Calculated properties

Task: estimate the HSE06 with a spin-orbit shift result for BiTeCl on WTe2 (remark: unreliable, as it has next to no gap).
Answer: calculated band gap E_g of the bottom layer 1.139 eV and calculated band gap E_g of the top layer 1.337 eV